At the HSE06 level, iron sitting on aluminum or indium sites where the In0.5Al0.5As layer meets the underlying InP(001) (areal density 1.43 × 10¹⁴ cm⁻²) shows a segregation energy from bulk InP of -0.03 eV, a segregation energy from bulk In0.5Al0.5As of -0.11 eV, a partition energy E_part (in In0.5Al0.5As − in InP) of 0.08 eV and a change in the band offsets of In0.5Al0.5As relative to InP of -0.01 eV.

At the r²SCAN level, Eu on AlN(0001) shows an interface energy E_int of 1.14 J m-2.

According to r2SCAN+rVV10, Ag (111) deposited on Nb-ended aluminium diboride-type NbB2 (0001) has a work of interfacial separation per unit area of 3.12 J m-2, a min(W_sep, 2γ_metal) of 2.48 J m-2, a wetting angle of 0 deg and an interfacial separation of 2.50 Å.

At the r2SCAN+rVV10 with HSE06 band edges level, a tetragonal Hf2Ge (211)/tetragonal SnO2 (100) stack (remark: this method failed a lab check: a barrier's change between two metals on one substrate) shows an electron injection barrier of -0.53 eV and a hole injection barrier of 3.38 eV.

According to r2SCAN+rVV10, an orthorhombic GdAlO3 (100)/tetragonal Ba2OTe (001) junction has an interface separation energy of 0.88 J m-2, a shortest nearest-neighbour distance across the interface of 2.67 Å and an interfacial dipole of 0.57 eV.

According to r2SCAN+rVV10 with HSE06 band edges, a bilayer with antimonene on top of SnS2 (remark: unreliable, as it has next to no gap; this method failed a lab check: barrier for holes) has a valence band lineup (SnS2 measured from antimonene) of -2.432 eV.

At the r²SCAN level, crystalline HfMoN2 in contact with amorphous ZrO2, with 2 interfacial O atoms per nm² (remark: a learned potential made the glass; this method failed its lab check) shows an effective work function of 3.922 eV.

According to r2SCAN+rVV10, a cubic GaN (110)/orthorhombic Ba3P4 (100) junction has an interface separation energy of 1.25 J m-2, a shortest nearest-neighbour distance across the interface of 1.81 Å and an interfacial dipole of 0.92 eV.